Simulation summary

Sc2Ni2In(201) surface (P4/mbm), Ni-terminated, with Sc beneath; r2SCAN meta-GGA; surface energy σ 1.37 J/m2
CsCl-type CsI(100) surface, terminated by a half layer of Cs, with I beneath; r²SCAN+rVV10; surface energy σ 0.32 J/m2
SrAgGa6(001) surface (P4/mmm), terminated by a half layer of Sr, with Ga beneath; r2SCAN meta-GGA; surface energy σ 1.05 J/m2
Mg5In2(110) surface (Ibam), Mg-terminated, with In beneath; r2SCAN meta-GGA; surface energy σ 0.62 J/m2
AuIn2 (Fm-3m), (100) surface, ending in half a plane of Au over 2 In; r2SCAN meta-GGA; surface energy σ 0.75 J/m2
YZrAs2(10-14) surface (R-3m), YZrAs2-terminated, with YZrAs2 beneath; r2SCAN meta-GGA; surface energy σ 0.73 J/m2
Cr3Ga (Pm-3n), (110) surface, ending in half a plane of Ga over 2 Cr; r2SCAN meta-GGA; surface energy σ 1.88 J/m2
La3CrWO6S3(10-10) surface (P6_3/m), terminated by a half layer of Cr, with S beneath; r2SCAN meta-GGA; surface energy σ 1.22 J/m2
Er2Mn2O7 pyrochlore(211) surface, terminated by a half layer of ErMn, with 2 O beneath; r²SCAN+U; surface energy σ 2.00 J/m2
La5B2N6 (C2/m), (311) surface, ending in LaB over N; r2SCAN meta-GGA; surface energy σ 0.98 J/m2
VS3 (P21/m), (102) surface, ending in half a plane of S over S, V, S, S, half a plane of S and S; r²SCAN+rVV10; surface energy σ 0.30 J/m2
huangite CaAl6(SO4)4(OH)12(0001) surface, terminated by O (out of 4 O), with S, 3 O (out of 4 O) and 3 H beneath; r²SCAN+rVV10; surface energy σ 0.42 J/m2
La2ScRhO6(001) surface (P2_1/c), terminated by a half layer of La2O2, with 2 O beneath; r2SCAN meta-GGA; surface energy σ 2.11 J/m2
Li3PO4(310) surface (Pnma), terminated by 2 Li (out of Li6P2O4), with O, O, Li4P2O4 (out of Li6P2O4) and O beneath; r2SCAN meta-GGA; surface energy σ 0.61 J/m2
Gd2Ti4O11(100) surface (C2/c), O-terminated, with Gd beneath; r2SCAN meta-GGA; surface energy σ 1.01 J/m2
Cs2CrO4(101) surface (Pnma), O-terminated, with O beneath; r2SCAN meta-GGA; surface energy σ 0.31 J/m2
Nb2Ru(11-20) surface (P-3m1), Nb2Ru-terminated, with Nb2Ru beneath; r2SCAN meta-GGA; surface energy σ 2.54 J/m2
Sc2TiO5(010) surface (Cmc2_1), O-terminated, with O and ScTi beneath; r2SCAN meta-GGA; surface energy σ 1.29 J/m2
B19 WIr(001) surface, Ir-terminated, with W beneath; r2SCAN meta-GGA; surface energy σ 2.69 J/m2
Ni2Te3O8(100) surface (C2/c), terminated by a half layer of O, with a half layer of Te, a half layer of O and O beneath; r²SCAN+U; surface energy σ 0.53 J/m2
ThCoGa(10-10) surface (P-62m), Th-terminated, with Co beneath; r2SCAN meta-GGA; surface energy σ 1.58 J/m2
Ca3Zn3Al(010) surface (Cmcm), terminated by 2 Ca, with Zn beneath; r2SCAN meta-GGA; surface energy σ 0.72 J/m2
Sr3Mg2In (P-3m1), (0001) surface, ending in half a plane of Mg over Sr and Mg; r2SCAN meta-GGA; surface energy σ 0.58 J/m2
MnCo (Pm-3m), (111) surface, ending in half a plane of Co over Mn; r2SCAN meta-GGA; surface energy σ 2.66 J/m2